Simulation summary

gamma-TeO2(0 1 0) surface (space group P212121), 5.1 Å film by PBE => specific surface energy 0.29 J m⁻²